Calculated properties

hybrid DFT (HSE06) gives LaScInN3 in P2/m a mean distance between the lanthanum site and the 6 closest atoms of 2.476 Å. DFT (r2SCAN) gives lanthanum zirconate (La2Zr2O7) in C2/m a mean distance between the lanthanum site and the 6 closest atoms of 2.424 Å.